- Na3OsO4(OH)2 (P2_1/m, No. 11): r2SCAN meta-GGA maximum integrated spin magnetization within an atomic sphere 0.36 Bohr magnetons
- Rb3NpSn2Te6 (C2/m, No. 12): r2SCAN+rVV10 maximum integrated spin magnetization within an atomic sphere 3.32 Bohr magnetons
- Sr2MnTiO6 (P4/mmm, No. 123): r2SCAN+U maximum integrated spin magnetization within an atomic sphere 2.54 Bohr magnetons
- Zr3CoIn (C2/m, No. 12): r2SCAN meta-GGA maximum integrated spin magnetization within an atomic sphere 1.01 Bohr magnetons
- Sc5NiTe2 (Pbam, No. 55): r2SCAN meta-GGA maximum integrated spin magnetization within an atomic sphere 0.48 Bohr magnetons, stabilization energy of the best altermagnetic state over the best competing magnetic state -3.6 meV per magnetic atom
- Ag(AsF6)F (Pnma, No. 62): r2SCAN meta-GGA maximum integrated spin magnetization within an atomic sphere 0.47 Bohr magnetons, stabilization energy of the best altermagnetic state over the best competing magnetic state -1.0 meV per magnetic atom
- Sr2YMn2GaO7 (Ima2, No. 46): r2SCAN+U maximum integrated spin magnetization within an atomic sphere 4.01 Bohr magnetons, stabilization energy of the best altermagnetic state over the best competing magnetic state -1.0 meV per magnetic atom
- La2MnTiS6 (P2_1/c, No. 14): r2SCAN meta-GGA maximum integrated spin magnetization within an atomic sphere 4.19 Bohr magnetons, stabilization energy of the best altermagnetic state over the best competing magnetic state -9.1 meV per magnetic atom